Task: estimate the rev-vdW-DF2//r2SCAN+rVV10 result for a neutral Ga atom on Si's site in clean strained-Si (001) surface (2×1, +3.0% in-plane strain) (surface supercell of 2.51 nm²) (remark: r2SCAN+rVV10 missed its lab check; a bare dimer is flat rather than buckled in some state; a structure isn't fully relaxed; on this stretched face a flat dimer may be lower; the reference has a trapped carrier, so it depends on that one's depth).
Answer: segregation energy from the ninth atomic layer to the top atomic layer (negative if favourable) -1.18 eV, segregation energy from the ninth atomic layer to the third atomic layer (between the dimer rows) (negative if favourable) -0.46 eV and segregation energy from the ninth atomic layer to the fourth atomic layer (between the dimer rows) (negative if favourable) -0.29 eV